DFT results

We ran r2SCAN on hexagonal Pt$_2$Ni$_3$Cu$_5$ in P$\bar{6}$m2, No. 187 and found that its electronic DOS in a window of about ±0.4 eV centered on the Fermi energy is 0.904 states/eV per atom.
When tetragonal MgY$_3$Ag$_4$ in P4/mmm, No. 123 is calculated with r2SCAN, the electronic DOS in a window of about ±0.4 eV centered on the Fermi energy is 0.679 states/eV per atom.
When hexagonal NbMo$_3$S$_2$Se$_6$ in P$\bar{6}$m2, No. 187 is calculated with r2SCAN+D3(BJ), the electronic DOS in a window of about ±0.4 eV centered on the Fermi energy is 0.190 states/eV per atom.
When a neutral Pd vacancy (site 3 of 3) in Pd5Ag in P4/mmm (54-atom cell) is calculated with PBEsol, the electronic DOS in a window of about ±0.4 eV centered on the Fermi energy is 1.394 states/eV per atom.
We ran r2SCAN on a neutral vacancy on the Sc sublattice ($\mathrm{V_{Sc}}$) in tetragonal Sc$_2$TiZnN in P4/mmm, No. 123 (30-atom cell) and found that its electronic DOS in a window of about ±0.4 eV centered on the Fermi energy is 0.635 states/eV per atom.
We ran PBEsol on monoclinic ordered Ti$_5$Si$_{0.5}$Ge$_{0.5}$ in C2/m, No. 12 and found that its electronic DOS in a window of about ±0.4 eV centered on the Fermi energy is 1.294 states/eV per atom and its mixing energy relative to Ti$_5$Si and Ti$_5$Ge in the Cmmm structure is 1.423 meV atom⁻¹.
When Sb-site Si ($\mathrm{Si_{Sb}}$) in orthorhombic CaPtSb in Pnma, No. 62 (1 in 8) is calculated with v2-sregTM, the electronic DOS in a window of about ±0.4 eV centered on the Fermi energy is 0.389 states/eV per atom.
When Pt-site Fe ($\mathrm{Fe_{Pt}}$) (site 2 of 2) in tetragonal Pt$_3$AuZn$_4$ in P4/mmm, No. 123 (1 in 12) is calculated with r2SCAN+rVV10, the electronic DOS in a window of about ±0.4 eV centered on the Fermi energy is 0.272 states/eV per atom, the spin polarization ratio near the Fermi energy is -12.78 %, the total spin moment per cell is 2.351 μB and the largest atomic spin magnetic moment is 2.735 μB.
When Ga-site Pb ($\mathrm{Pb_{Ga}}$) (5-fold site) in tetragonal LaAu$_4$Ga$_3$ in P4/mmm, No. 123 (1 in 12) is calculated with SG4, the electronic DOS in a window of about ±0.4 eV centered on the Fermi energy is 0.436 states/eV per atom.
When cubic Ca$_6$Ag$_{16}$N in Im$\bar{3}$m, No. 229 is calculated with HSE12s, the electronic DOS in a window of about ±0.4 eV centered on the Fermi energy is 0.328 states/eV per atom.
We ran HISS on rhombohedral VNi$_2$Si$_3$ in R3m, No. 160 and found that its electronic DOS in a window of about ±0.4 eV centered on the Fermi energy is 0.294 states/eV per atom.
When Na substituting for Ca in CaCuF5 in P-1 (1 in 4) is calculated with PBEsol (remark: not the ground state), the electronic DOS in a window of about ±0.4 eV centered on the Fermi energy is 0.258 states/eV per atom, the spin polarization ratio near the Fermi energy is 44.62 %, the total spin moment per cell is 2.893 μB and the largest atomic spin magnetic moment is 0.906 μB.
We ran PBEsol on a neutral Pt vacancy in Pt4InP in P4/mmm (24-atom cell) and found that its electronic DOS in a window of about ±0.4 eV centered on the Fermi energy is 0.340 states/eV per atom.
We ran HISS on tetragonal SrNi$_2$Si$_2$ in I4/mmm, No. 139 and found that its electronic DOS in a window of about ±0.4 eV centered on the Fermi energy is 0.420 states/eV per atom.
We ran r2SCAN+rVV10 on N-site C ($\mathrm{C_{N}}$) (3-fold site) in triclinic FeN$_4$ (iron tetranitride) in P$\bar{1}$, No. 2 (1 in 28) and found that its electronic DOS in a window of about ±0.4 eV centered on the Fermi energy is 0.175 states/eV per atom, its spin polarization ratio near the Fermi energy is -19.07 %, its total spin moment per cell is 1.026 μB and its largest atomic spin magnetic moment is 0.796 μB.
We ran PBEsol on Co substituting for Ru in RuCuAl3 in I4mm (1 in 5) and found that its electronic DOS in a window of about ±0.4 eV centered on the Fermi energy is 0.321 states/eV per atom, its spin polarization ratio near the Fermi energy is 5.64 %, its total spin moment per cell is 1.425 μB and its largest atomic spin magnetic moment is 0.864 μB.
When monoclinic WB (tungsten monoboride) in P2$_1$/m, No. 11 is calculated with MS-PBEl, the electronic DOS in a window of about ±0.4 eV centered on the Fermi energy is 0.376 states/eV per atom.
We ran PBEsol on a neutral Al vacancy (13-fold site) in VNi2Al3 in P4/mmm (24-atom cell) and found that its electronic DOS in a window of about ±0.4 eV centered on the Fermi energy is 0.621 states/eV per atom.
We ran r2SCAN+SOC on a neutral Nb vacancy (site 3 of 3) in ZrNb5N6 in P-6m2 (48-atom cell) and found that its electronic DOS in a window of about ±0.4 eV centered on the Fermi energy is 0.278 states/eV per atom.
We ran r2SCAN-L on O-site P ($\mathrm{P_{O}}$) (next to 6 La) in cubic La$_3$CdO$_4$ in Pm$\bar{3}$m, No. 221 (12.5% P) and found that its electronic DOS in a window of about ±0.4 eV centered on the Fermi energy is 0.368 states/eV per atom.
When Ta2Nb9 in C2/m is calculated with vdW-DF2, the electronic DOS in a window of about ±0.4 eV centered on the Fermi energy is 1.429 states/eV per atom.
When rhombohedral Ba$_2$SrAg in R3m, No. 160 is calculated with r2SCAN+SOC, the electronic DOS in a window of about ±0.4 eV centered on the Fermi energy is 1.177 states/eV per atom.
We ran HSE06 on triclinic Ag$_2$Te$_2$Se in P$\bar{1}$, No. 2 and found that its electronic DOS in a window of about ±0.4 eV centered on the Fermi energy is 0.438 states/eV per atom.
When a neutral vacancy on the Si sublattice ($\mathrm{V_{Si}}$) (site 3 of 8) in triclinic ordered Si$_{0.5}$Ge$_{0.3125}$Sn$_{0.1875}$ in P1, No. 1 (32-atom cell) is calculated with r2SCAN, the electronic DOS in a window of about ±0.4 eV centered on the Fermi energy is 0.160 states/eV per atom.